First-principles data

Experiment gives Ta (Im-3m) a = 3.303 Å (293 K, X-ray diffraction). With r²SCAN, we obtain for body-centered cubic Ta a lattice constant a of 3.311 Å. Calculations on the ordered Cd0.2Hg0.8S(100) surface (Imm2) (6.2 Å film) with HSE06 yield a calculated smallest direct gap of 1.887 eV. With r²SCAN, we obtain for Cd3CoS4 (Amm2) a net magnetic moment of 0.4 μB per atom. Calculations on hcp Zr with PBEsol yield a density of states within about 0.2 eV of the Fermi level of 1.014 states/eV per atom and a mean Fermi velocity of 2.935 10⁵ m/s. Calculations on the TiNbB2(010) surface (Amm2) (9.8 Å film) with r²SCAN yield a surface energy of 3.7 J/m². With PBEsol, we obtain for the (100) surface of tetragonal WO3 (P4/ncc) (13.2 Å film) a surface energy of 0.9 J/m². With r²SCAN, we obtain for ScInN2 (R3m) a static dielectric constant of 12. With PBE, we obtain for MgCdZn4O6 (Cm) a volume of 13 Å³ per atom. Calculations on the WMoGe2Si2(100) surface (C2/m) (8.0 Å film) with optB86b-vdW yield a density of states within about 0.2 eV of the Fermi level of 0.632 states/eV per atom. With PBE, we obtain for a neutral missing Ti atom in BaTiO3 (Pm) (30-atom cell) a mean outward shift of the defect site's first shell of neighbours of 0.234 Å and a largest shift of a host atom of 0.444 Å. Calculations on ZnCdHg8S10 (C222) with Stillinger-Weber (force field) yield a bulk modulus of 68 GPa. Calculations on the orthorhombic LiMgN(001) surface (12.5 Å film) with PBE yield an electron affinity of 2.4 eV.